Calculated properties

At the r2SCAN with HSE06 band edges level, Mg at the Cu position (Mg_Cu) in LiCuO (space group I4/mmm, #139) shows a transition level above valence band (+1/0) of 1.83 eV and a transition level below conduction band (+1/0) of 0.46 eV.